First-principles data

Task: estimate the r²SCAN result for YFe4Ga8 (space group I4/mmm, tetragonal).
Answer: K0 107 GPa

Task: estimate the r²SCAN result for IrPSe (space group P2_13, cubic).
Answer: K0 187 GPa

Task: estimate the r²SCAN result for Cu8GaAl2 (space group C2/m, monoclinic).
Answer: K0 148 GPa

Q: What does r²SCAN give for Fe2NbGe (space group Fm-3m, cubic)?
A: The K0 is 175 GPa.